Simulation summary

Compound, Symmetry, Theory, Result
cubic Cs2TlInCl6, Fm-3m, r2SCAN+SOC, valence spin splitting 0.00 meV; valence spin splitting coefficient α 0.00 eV Å; conduction spin splitting 0.00 meV; conduction spin splitting coefficient α 0.00 eV Å
monoclinic K2Tl2PbCl6, C2/m, r2SCAN+SOC, valence spin splitting 0.00 meV; valence spin splitting coefficient α 0.00 eV Å; conduction spin splitting 0.00 meV; conduction spin splitting coefficient α 0.00 eV Å
rhombohedral PbMgO3, R3c, r2SCAN+SOC, valence spin splitting 19 meV; conduction spin splitting 0.00 meV
trigonal thallium hexafluorogermanate (Tl2GeF6), P-3m1, r2SCAN+SOC, valence spin splitting 0.00 meV; valence spin splitting coefficient α 0.00 eV Å; conduction spin splitting 0.00 meV; conduction spin splitting coefficient α 0.00 eV Å
monoclinic C14H12BrNO4, C2, r2SCAN+SOC, valence spin splitting 0.00 meV; conduction spin splitting 0.00 meV
rhombohedral RbK2Au3Sb2, R-3m, r2SCAN+SOC, valence spin splitting 0.00 meV; valence spin splitting coefficient α 0.00 eV Å; conduction spin splitting 0.00 meV; conduction spin splitting coefficient α 0.00 eV Å
trigonal SrV2SiO8, P-3, r2SCAN+SOC, valence spin splitting 0.00 meV; valence spin splitting coefficient α 0.00 eV Å; conduction spin splitting 0.00 meV; conduction spin splitting coefficient α 0.00 eV Å
Li3N, P6/mmm, r2SCAN+SOC, valence spin splitting 0.00 meV; valence spin splitting coefficient α 0.00 eV Å; conduction spin splitting 0.00 meV; conduction spin splitting coefficient α 0.00 eV Å
monoclinic PaTaO5, C2/c, r2SCAN+SOC, valence spin splitting 0.00 meV; valence spin splitting coefficient α 0.00 eV Å; conduction spin splitting 0.00 meV; conduction spin splitting coefficient α 0.00 eV Å
monoclinic C13H10Br2N2, C2/c, r2SCAN+SOC, valence spin splitting 0.00 meV; valence spin splitting coefficient α 0.00 eV Å; conduction spin splitting 0.00 meV; conduction spin splitting coefficient α 0.00 eV Å
tetragonal Ta4Rh5Sb5, I-4, r2SCAN+SOC, valence spin splitting 4 meV; valence spin splitting coefficient α 0.12 eV Å; conduction spin splitting 18 meV; conduction spin splitting coefficient α 0.25 eV Å
C7H6ClNO5, P-1, r2SCAN+SOC, valence spin splitting 0.00 meV; valence spin splitting coefficient α 0.00 eV Å; conduction spin splitting 0.00 meV; conduction spin splitting coefficient α 0.00 eV Å
trigonal CsCaIrCl6, P312, r2SCAN+SOC, valence spin splitting 17 meV; conduction spin splitting 6 meV
K3NaAg2P2, Pm, r2SCAN+SOC, valence spin splitting 0.00 meV; conduction spin splitting 0.00 meV; conduction spin splitting coefficient α 0.17 eV Å
orthorhombic BaAgP, Cmcm, r2SCAN+SOC, valence spin splitting 0.00 meV; valence spin splitting coefficient α 0.00 eV Å; conduction spin splitting 0.00 meV; conduction spin splitting coefficient α 0.00 eV Å
rhombohedral BaIn2SnBr6, R3, r2SCAN+SOC, valence spin splitting 27 meV; valence spin splitting coefficient α 0.29 eV Å; conduction spin splitting 0.00 meV
monoclinic Sr2Ge3O8, C2/m, r2SCAN+SOC, valence spin splitting 0.00 meV; valence spin splitting coefficient α 0.00 eV Å; conduction spin splitting 0.00 meV; conduction spin splitting coefficient α 0.00 eV Å
CaHgSiO4·H2O, Cc, r2SCAN+SOC, valence spin splitting 4 meV; conduction spin splitting 0.00 meV
trigonal Li6HfZr2N6, P-31m, r2SCAN+SOC, valence spin splitting 0.00 meV; valence spin splitting coefficient α 0.00 eV Å; conduction spin splitting 0.00 meV; conduction spin splitting coefficient α 0.00 eV Å
triclinic C10H9BrO5, P-1, r2SCAN+SOC, valence spin splitting 0.00 meV; valence spin splitting coefficient α 0.00 eV Å; conduction spin splitting 0.00 meV; conduction spin splitting coefficient α 0.00 eV Å
orthorhombic BaSnOTe, Pnma, r2SCAN+SOC, valence spin splitting 0.00 meV; valence spin splitting coefficient α 0.00 eV Å; conduction spin splitting 0.00 meV; conduction spin splitting coefficient α 0.00 eV Å
orthorhombic C3H10CdCl2O2S, Pna2_1, r2SCAN+SOC, valence spin splitting 1 meV; conduction spin splitting 0.00 meV
monoclinic LaAc(BO3)2, C2/c, r2SCAN+SOC, valence spin splitting 0.00 meV; valence spin splitting coefficient α 0.00 eV Å; conduction spin splitting 0.00 meV; conduction spin splitting coefficient α 0.00 eV Å
trigonal Rb3Ac(AsO4)2, P-3m1, r2SCAN+SOC, valence spin splitting 0.00 meV; valence spin splitting coefficient α 0.00 eV Å; conduction spin splitting 0.00 meV; conduction spin splitting coefficient α 0.00 eV Å
monoclinic aluminum arsenate (AlAsO4), P2_1, r2SCAN+SOC, valence spin splitting 0.00 meV; conduction spin splitting 0.00 meV
monoclinic Rb2AgYF6, P2_1/c, r2SCAN+SOC, valence spin splitting 0.00 meV; valence spin splitting coefficient α 0.00 eV Å; conduction spin splitting 0.00 meV; conduction spin splitting coefficient α 0.00 eV Å
AgAlSe2, P3m1, r2SCAN+SOC, valence spin splitting 10 meV; conduction spin splitting 0.00 meV
trigonal BaCaBe2(BO3)2F2, P-3c1, r2SCAN+SOC, valence spin splitting 0.00 meV; valence spin splitting coefficient α 0.00 eV Å; conduction spin splitting 0.00 meV; conduction spin splitting coefficient α 0.00 eV Å
monoclinic C10H10N2O6, P2_1/c, r2SCAN+SOC, valence spin splitting 0.00 meV; valence spin splitting coefficient α 0.00 eV Å; conduction spin splitting 0.00 meV; conduction spin splitting coefficient α 0.00 eV Å
monoclinic Rb2KLaBr6, P2_1/c, r2SCAN+SOC, valence spin splitting 0.00 meV; valence spin splitting coefficient α 0.00 eV Å; conduction spin splitting 0.00 meV; conduction spin splitting coefficient α 0.00 eV Å
orthorhombic AgVO3·H2O, Pnma, r2SCAN+SOC, valence spin splitting 0.00 meV; valence spin splitting coefficient α 0.00 eV Å; conduction spin splitting 0.00 meV; conduction spin splitting coefficient α 0.00 eV Å
monoclinic TaP2NCl12, C2/c, r2SCAN+SOC, valence spin splitting 0.00 meV; valence spin splitting coefficient α 0.00 eV Å; conduction spin splitting 0.00 meV; conduction spin splitting coefficient α 0.00 eV Å